Relaxed structures from a DFT study of interstitial Li at the As core of the 90° Shockley partial in GaAs (F-43m)

They can include metastable forms and reference structures, such as a clean host or a free molecule. Learned potentials proposed many of the starting structures, and made any amorphous part.

The defect in the dipole's cell (As288Ga288Li, charge -1), relaxed in r2SCAN:
577
Lattice="19.6274 -19.6999 0.0151 21.968 19.6999 -0.0305 0 0 16.0337" pbc="T T T"
As 20.43 -16.831 0.01
Ga 22.716 -15.99 0.013
As 22.62 -13.535 0.006
Ga 17.991 -12.722 0.007
As 10.973 -10.271 0.014
As 17.965 -10.26 0.006
Ga 20.283 -9.439 0.004
As 20.319 -6.982 0.005
Ga 22.636 -6.152 0
Ga 29.513 -6.178 0.002
Ga 8.604 -6.132 0.015
As 36.273 -3.796 0.042
As 8.517 -3.667 0.021
As 15.822 -3.695 -0.001
As 22.743 -3.698 0
As 29.559 -3.728 0.017
Ga 3.838 -2.874 0.016
Ga 18.182 -2.88 0.004
As 18.513 -0.433 0.006
As 25.322 -0.412 0.009
Ga 1.16 0.417 0.022
Ga 20.843 0.417 0.003
As 28.115 2.825 0.024
As 21.133 2.865 0.001
As 14.348 3.006 -0.006
Ga 30.531 3.584 0.032
Ga 23.473 3.695 0.01
Ga 16.638 3.753 -0.004
As 30.581 6.081 0.019
As 16.71 6.186 -0.005
As 23.583 6.153 -0.002
Ga 32.918 6.933 -0.003
Ga 19.007 6.993 -0.01
Ga 25.916 6.966 0.006
As 19.031 9.438 -0.013
As 25.951 9.43 -0.005
Ga 14.44 10.211 -0.007
Ga 28.279 10.244 0
Ga 21.332 10.26 -0.011
As 14.426 12.643 -0.002
As 21.301 12.711 -0.014
As 28.257 12.714 -0.011
Ga 16.712 13.468 -0.001
Ga 23.603 13.536 -0.014
As 23.507 15.99 -0.016
Ga 18.89 16.8 -0.016
As 3.504 -0.417 0.077
Ga 7.909 0.423 0.072
Ga 27.665 0.376 0.07
Ga 35.982 0.416 0.059
Ga 13.883 0.624 0.256
Ga 11.623 0.623 1.333
Ga 12.178 -6.073 1.945
As 12.238 -3.583 1.861
Li 30.889 -1.828 1.861
As 10.96 2.944 1.904
Ga 8.704 7.041 1.946
As 16.977 -16.821 2.011
Ga 19.279 -15.991 2.016
As 19.167 -13.537 2.013
As 26.046 -13.487 1.99
Ga 14.505 -12.72 2.015
Ga 21.468 -12.714 2.01
As 21.435 -10.262 2.008
As 14.483 -10.247 2.007
As 28.314 -10.227 1.985
Ga 30.623 -9.456 1.993
Ga 9.815 -9.41 2.024
Ga 16.811 -9.428 2.015
Ga 23.735 -9.431 2.007
As 16.845 -6.963 2.02
As 23.758 -6.987 2.004
As 30.615 -7.026 2.002
As 9.831 -6.913 2.014
Ga 19.18 -6.153 2.014
Ga 26.065 -6.186 1.998
Ga 32.906 -6.236 2.01
As 32.881 -3.794 2.028
As 5.045 -3.676 2.029
As 19.299 -3.696 2.022
As 26.106 -3.749 1.997
Ga 21.638 -2.861 2.015
Ga 28.35 -2.868 2.022
Ga 35.13 -2.904 2.022
Ga 14.672 -2.827 1.983
As 28.828 -0.483 1.989
As 21.914 -0.412 2.03
Ga 17.474 0.416 2.025
Ga 24.263 0.421 2.035
Ga 32.641 0.352 2.014
Ga 39.354 0.433 1.982
As 31.925 2.75 1.958
As 4.238 2.88 2.005
As 17.706 2.868 2
As 24.616 2.868 2.015
Ga 20.016 3.697 2.004
Ga 27.001 3.663 2.038
Ga 34.244 3.66 1.983
Ga 6.487 3.774 1.966
Ga 13.205 3.834 1.972
As 27.078 6.135 2.01
As 34.152 6.131 1.989
As 20.127 6.152 1.995
As 13.266 6.251 1.995
Ga 29.434 6.919 2.028
Ga 15.576 6.991 1.997
Ga 22.44 6.981 1.999
As 15.589 9.424 1.996
As 22.48 9.439 1.994
As 29.464 9.414 2.003
Ga 17.885 10.234 1.997
Ga 24.795 10.265 1.996
As 17.861 12.674 1.999
As 24.776 12.726 1.993
Ga 20.142 13.524 1.99
Ga 27.092 13.559 1.995
As 20.046 15.975 1.988
Ga 22.323 16.811 1.984
As 22.039 19.272 1.991
Ga 7.359 -2.803 2.065
As 15.175 -0.407 2.063
As 34.977 -0.438 2.074
Ga 4.666 0.435 2.072
As 7.049 -0.344 2.209
As 11.754 -0.368 3.661
Ga 11.181 -2.767 3.918
Ga 9.85 3.826 3.933
As 9.845 6.255 3.943
As 20.437 -16.821 4.029
Ga 22.725 -15.984 4.026
As 15.701 -13.526 4.021
As 22.62 -13.534 4.017
Ga 18.013 -12.709 4.022
Ga 24.909 -12.7 4.01
As 10.982 -10.278 4.02
As 17.98 -10.252 4.016
As 24.876 -10.254 4.008
Ga 13.304 -9.406 4.006
Ga 20.295 -9.434 4.015
Ga 27.173 -9.438 3.997
As 20.332 -6.979 4.014
As 27.181 -7.005 4.005
As 13.324 -6.913 3.986
Ga 29.48 -6.217 4.002
Ga 15.678 -6.122 4.023
Ga 22.646 -6.146 4.012
Ga 8.678 -6.02 4.023
As 29.495 -3.801 3.995
As 36.277 -3.752 4.003
As 15.768 -3.653 4.034
As 22.759 -3.695 4.014
As 8.706 -3.507 4.032
Ga 3.81 -2.88 4.022
Ga 18.149 -2.862 4.023
Ga 25.076 -2.855 4.022
As 31.442 -0.507 4.038
As 3.482 -0.422 4.03
As 25.405 -0.42 4.012
As 38.334 -0.414 4.017
Ga 1.159 0.429 4.021
Ga 20.811 0.419 4.042
Ga 36.044 0.462 4.011
As 28.191 2.773 4.004
As 14.279 2.882 3.96
As 21.133 2.868 4.009
As 35.479 2.877 4.003
As 7.569 3.006 3.994
Ga 30.656 3.448 4.007
Ga 16.579 3.687 3.998
Ga 23.473 3.701 4.007
Ga 37.786 3.719 4
As 30.625 5.998 3.998
As 16.683 6.138 3.996
As 23.588 6.163 4
Ga 32.939 6.922 3.994
Ga 12.138 7.045 3.996
Ga 18.987 6.958 3.999
Ga 25.922 6.986 3.999
As 19.023 9.408 3.996
As 12.134 9.471 3.994
As 25.971 9.457 3.996
Ga 14.444 10.234 3.993
Ga 21.321 10.248 3.996
Ga 28.305 10.29 3.993
As 14.433 12.667 3.99
As 21.293 12.703 3.994
As 28.315 12.777 3.992
Ga 16.713 13.502 3.993
Ga 23.592 13.53 3.994
As 23.486 15.985 3.993
Ga 18.905 16.819 3.993
Ga 31.78 -2.947 4.107
As 18.467 -0.414 4.078
Ga 27.806 0.298 4.052
Ga 14.051 0.413 4.057
Ga 8.067 0.621 4.279
Ga 10.319 0.618 5.344
As 34.958 -0.45 5.932
As 10.939 2.941 5.912
Ga 19.281 -15.992 6.044
As 19.169 -13.536 6.032
As 26.043 -13.489 6.029
Ga 14.501 -12.724 6.023
Ga 21.471 -12.713 6.027
As 14.482 -10.251 6.009
As 21.439 -10.258 6.022
As 28.315 -10.236 5.999
Ga 9.815 -9.412 6.017
Ga 16.812 -9.435 6.019
Ga 23.74 -9.423 6.012
Ga 30.616 -9.442 6.013
As 16.851 -6.973 6.014
As 23.77 -6.976 6.016
As 30.612 -7.014 6.011
As 9.83 -6.916 6.024
Ga 32.916 -6.257 6.011
Ga 19.184 -6.158 6.017
Ga 26.076 -6.154 6.01
Ga 12.174 -6.072 6.01
As 32.918 -3.828 6.038
As 5.021 -3.7 6.017
As 19.305 -3.703 6.015
As 26.175 -3.716 6.015
As 12.227 -3.578 6.007
Ga 21.643 -2.868 6.017
Ga 35.15 -2.91 5.993
Ga 7.325 -2.823 6.017
Ga 28.463 -2.839 5.997
As 28.999 -0.486 6.016
As 21.948 -0.42 6.018
Ga 32.611 0.312 6.041
Ga 24.283 0.42 5.995
Ga 39.376 0.43 6.046
As 4.227 2.888 6.023
As 17.684 2.859 6.008
As 24.623 2.869 5.995
Ga 13.229 3.739 5.97
Ga 20.004 3.686 6.006
Ga 27.007 3.668 5.97
Ga 34.234 3.653 6.017
Ga 6.491 3.773 6.025
As 20.121 6.144 6.005
As 27.079 6.139 5.988
As 34.149 6.127 6.001
As 13.254 6.185 5.986
Ga 29.435 6.922 5.968
Ga 8.707 7.029 5.965
Ga 15.558 6.972 5.993
Ga 22.435 6.974 6
As 15.582 9.41 5.99
As 22.476 9.433 5.999
As 29.463 9.416 5.984
Ga 17.88 10.228 5.993
Ga 24.79 10.257 5.996
As 17.86 12.671 5.986
As 24.766 12.716 5.996
Ga 20.142 13.525 5.998
Ga 27.08 13.542 5.989
As 20.049 15.978 5.998
Ga 22.327 16.818 6.004
As 22.075 19.282 6.022
As 16.981 -16.824 6.051
Ga 14.633 -2.798 6.062
As 6.784 -0.404 6.104
Ga 4.494 0.433 6.063
Ga 17.305 0.418 6.08
As 31.918 2.732 6.051
As 14.912 -0.343 6.202
As 10.204 -0.392 7.662
Ga 10.829 -2.791 7.919
Ga 27.724 0.359 7.894
Ga 35.971 0.409 7.94
Ga 9.869 3.793 7.931
Ga 22.716 -15.99 8.046
As 15.674 -13.549 8.037
As 22.619 -13.535 8.034
Ga 17.99 -12.722 8.037
Ga 24.899 -12.666 8.022
As 10.973 -10.27 8.026
As 17.966 -10.26 8.03
As 24.878 -10.226 8.019
Ga 13.307 -9.441 8.017
Ga 20.284 -9.438 8.026
Ga 27.181 -9.415 8.003
As 13.352 -6.96 7.995
As 20.322 -6.981 8.027
As 27.205 -6.976 8.011
Ga 15.698 -6.156 8.023
Ga 29.509 -6.178 8.02
Ga 8.604 -6.13 8.028
Ga 22.64 -6.149 8.022
As 36.279 -3.797 7.977
As 8.517 -3.665 8.036
As 15.821 -3.695 8.02
As 22.756 -3.696 8.025
As 29.55 -3.742 8.003
Ga 3.838 -2.874 8.038
Ga 18.182 -2.88 8.026
Ga 25.078 -2.858 8.009
As 18.51 -0.433 8.023
As 25.358 -0.415 8.004
As 38.274 -0.438 8.04
Ga 20.841 0.418 8.012
As 28.123 2.82 7.979
As 35.432 2.832 8.034
As 7.626 2.895 8.004
As 21.134 2.866 8.008
As 14.346 3.005 8.008
Ga 30.532 3.586 7.97
Ga 23.474 3.695 7.995
Ga 37.749 3.69 8.035
Ga 16.637 3.753 8.007
As 30.582 6.082 7.977
As 9.838 6.224 7.964
As 16.71 6.185 8
As 23.583 6.154 8.002
Ga 32.918 6.934 7.991
Ga 12.136 7.01 7.988
Ga 19.006 6.993 8.006
Ga 25.917 6.967 7.992
As 12.132 9.441 7.993
As 19.031 9.439 8.004
As 25.952 9.431 7.998
Ga 14.443 10.204 7.995
Ga 28.28 10.244 7.989
Ga 21.332 10.26 8.003
As 14.429 12.632 7.994
As 21.301 12.712 8.004
As 28.258 12.715 7.995
Ga 16.712 13.467 7.986
Ga 23.602 13.536 8.004
As 23.507 15.991 8.007
Ga 18.893 16.801 8.003
As 20.43 -16.831 8.058
Ga 31.86 -3.034 8.081
As 3.5 -0.418 8.111
Ga 1.156 0.417 8.091
Ga 7.913 0.423 8.087
Ga 13.884 0.622 8.271
As 32.422 -0.654 8.362
Ga 11.624 0.622 9.35
As 34.622 -0.647 9.674
As 12.235 -3.582 9.879
As 10.96 2.941 9.919
As 19.148 -13.559 10.041
As 26.045 -13.492 10.01
Ga 14.443 -12.786 10.039
Ga 21.454 -12.721 10.036
As 14.456 -10.294 10.03
As 21.434 -10.265 10.028
As 28.307 -10.237 10.004
Ga 16.787 -9.458 10.036
Ga 30.612 -9.474 10.015
Ga 9.813 -9.41 10.034
Ga 23.737 -9.422 10.027
As 16.834 -6.985 10.041
As 23.777 -6.971 10.024
As 30.604 -7.048 10.019
As 9.83 -6.913 10.029
Ga 32.915 -6.349 10.037
Ga 19.171 -6.166 10.033
Ga 12.176 -6.072 9.964
Ga 26.085 -6.142 10.014
As 32.913 -3.945 10.05
As 5.046 -3.684 10.046
As 19.296 -3.705 10.041
As 26.187 -3.692 10.015
Ga 35.134 -3.038 9.978
Ga 21.637 -2.866 10.03
Ga 28.502 -2.877 10.013
Ga 14.669 -2.827 10.002
As 21.914 -0.415 10.035
As 28.72 -0.425 9.978
Ga 17.474 0.422 10.041
Ga 24.262 0.426 10.01
Ga 31.018 0.39 10.035
As 31.619 2.796 10.016
As 4.246 2.874 10.028
As 17.709 2.873 10.014
As 24.6 2.873 10.006
Ga 34.059 3.555 10.003
Ga 20.021 3.699 10.017
Ga 26.97 3.68 9.981
Ga 6.492 3.77 9.985
Ga 13.206 3.83 9.989
As 27.069 6.147 9.999
As 34.07 6.059 9.996
As 13.267 6.247 10.01
As 20.129 6.155 10.012
Ga 29.416 6.947 9.987
Ga 8.701 7.033 9.966
Ga 15.581 6.978 10.006
Ga 22.444 6.979 10.01
As 15.594 9.406 9.996
As 22.481 9.437 10.009
As 29.456 9.431 9.996
Ga 17.882 10.242 10.009
Ga 24.798 10.258 10.007
As 17.849 12.686 10.007
As 24.776 12.72 10.009
Ga 20.136 13.523 10.006
Ga 27.094 13.55 10.009
As 20.039 15.967 10.009
Ga 22.313 16.809 10.006
As 21.979 19.258 10.03
As 16.95 -16.889 10.059
Ga 19.247 -16.015 10.062
Ga 7.359 -2.807 10.082
As 15.173 -0.406 10.082
Ga 39.238 0.339 10.145
Ga 4.671 0.429 10.097
As 7.056 -0.348 10.225
As 11.755 -0.368 11.681
Ga 11.178 -2.768 11.936
As 20.446 -16.841 12.045
Ga 22.727 -15.987 12.042
As 15.597 -13.67 12.038
As 22.621 -13.536 12.034
Ga 17.933 -12.79 12.039
Ga 24.91 -12.695 12.026
As 10.971 -10.281 12.036
As 17.941 -10.313 12.033
As 24.882 -10.245 12.025
Ga 20.265 -9.467 12.031
Ga 13.292 -9.417 12.023
Ga 27.179 -9.419 12.012
As 20.32 -7.003 12.03
As 27.201 -6.975 12.019
As 13.319 -6.921 12.002
Ga 22.638 -6.154 12.026
Ga 29.508 -6.188 12.019
Ga 15.671 -6.13 12.039
Ga 8.677 -6.025 12.04
As 22.767 -3.698 12.027
As 29.563 -3.742 12.024
As 36.3 -3.743 12.014
As 8.705 -3.512 12.048
Ga 31.857 -2.962 12.001
Ga 3.807 -2.891 12.039
Ga 18.143 -2.864 12.036
Ga 25.092 -2.858 12.022
As 32.004 -0.498 12.028
As 37.945 -0.466 12.041
As 3.477 -0.433 12.045
As 25.358 -0.407 12.02
Ga 34.332 0.327 12.013
Ga 1.144 0.401 12.036
Ga 27.693 0.427 12.014
As 35.182 2.685 12.016
As 14.284 2.884 11.978
As 21.138 2.868 12.024
As 28.081 2.867 12.018
As 7.575 2.998 12.011
Ga 37.644 3.522 12.016
Ga 16.585 3.69 12.016
Ga 23.478 3.703 12.019
Ga 30.465 3.66 12.019
Ga 9.855 3.819 11.951
As 16.685 6.14 12.015
As 30.557 6.128 12.015
As 9.845 6.246 11.96
As 23.592 6.163 12.016
Ga 32.911 6.92 12.01
Ga 12.137 7.032 12.013
Ga 18.988 6.965 12.017
Ga 25.928 6.98 12.014
As 19.018 9.417 12.013
As 12.134 9.454 12.011
As 25.972 9.45 12.012
Ga 14.46 10.169 12.009
Ga 21.321 10.246 12.014
Ga 28.305 10.28 12.01
As 14.457 12.582 12.003
As 21.287 12.699 12.012
As 28.315 12.769 12.009
Ga 16.703 13.508 12.009
Ga 23.589 13.522 12.011
As 23.482 15.975 12.011
Ga 18.931 16.882 12.009
As 15.764 -3.658 12.05
As 18.468 -0.415 12.092
Ga 14.053 0.416 12.076
Ga 20.815 0.42 12.052
Ga 8.073 0.615 12.291
Ga 10.327 0.617 13.371
As 32.954 -3.968 13.927
Ga 39.27 0.338 13.914
As 10.943 2.94 13.932
As 16.954 -16.89 14.035
Ga 19.251 -16.017 14.031
As 19.15 -13.559 14.038
As 26.042 -13.494 14.041
Ga 14.442 -12.787 14.033
Ga 21.457 -12.723 14.035
As 14.456 -10.296 14.019
As 21.434 -10.266 14.034
As 28.307 -10.245 14.011
Ga 16.788 -9.465 14.031
Ga 30.606 -9.463 14.026
Ga 9.813 -9.413 14.04
Ga 23.738 -9.422 14.025
As 16.839 -6.995 14.026
As 23.775 -6.97 14.029
As 30.599 -7.038 14.028
As 9.829 -6.917 14.043
Ga 32.921 -6.373 14.004
Ga 19.173 -6.171 14.028
Ga 12.172 -6.072 14.025
Ga 26.083 -6.141 14.023
As 5.022 -3.709 14.033
As 19.298 -3.712 14.025
As 26.188 -3.691 14.031
As 12.226 -3.578 14.023
Ga 21.635 -2.873 14.025
Ga 28.503 -2.873 14.031
Ga 7.326 -2.83 14.034
As 21.938 -0.423 14.035
Ga 24.265 0.431 14.027
Ga 31.022 0.382 14.025
As 31.62 2.79 14.024
As 4.236 2.884 14.033
As 17.688 2.862 14.028
As 24.602 2.876 14.033
Ga 34.06 3.556 14.029
Ga 13.233 3.737 13.989
Ga 20.011 3.687 14.026
Ga 6.497 3.769 14.039
As 20.124 6.145 14.021
As 34.069 6.059 14.026
As 13.257 6.182 14.005
As 27.068 6.151 14.031
Ga 29.416 6.949 14.041
Ga 8.704 7.021 13.978
Ga 15.563 6.964 14.021
Ga 22.44 6.971 14.022
As 15.585 9.399 14.026
As 22.477 9.429 14.018
As 29.455 9.433 14.025
Ga 17.876 10.237 14.015
Ga 24.794 10.249 14.018
As 17.847 12.685 14.013
As 24.766 12.708 14.013
Ga 20.136 13.523 14.017
Ga 27.082 13.532 14.009
As 20.039 15.969 14.011
Ga 22.316 16.813 14.018
As 22.022 19.267 14.017
Ga 35.165 -3.033 14.058
Ga 14.633 -2.796 14.077
As 6.793 -0.409 14.118
As 28.715 -0.422 14.059
Ga 4.502 0.429 14.066
Ga 17.31 0.42 14.096
Ga 26.969 3.686 14.05
As 14.914 -0.341 14.22
As 34.642 -0.647 14.356
As 32.435 -0.663 15.7
As 10.199 -0.395 15.685
Ga 31.927 -3.105 15.883
Ga 10.829 -2.794 15.937
Ga 9.869 3.793 15.95
As 15.675 -13.547 16.037
Ga 24.9 -12.666 16.032
As 24.879 -10.226 16.031
Ga 13.306 -9.442 16.026
Ga 27.183 -9.416 16.015
As 13.352 -6.961 16.006
As 27.206 -6.974 16.023
Ga 15.698 -6.156 16.033
Ga 25.058 -2.857 16.024
As 38.282 -0.438 16.011
As 35.435 2.835 15.997
As 7.626 2.895 16.022
Ga 37.752 3.691 15.994
As 9.839 6.225 15.979
Ga 12.136 7.009 16.005
As 12.132 9.44 16.009
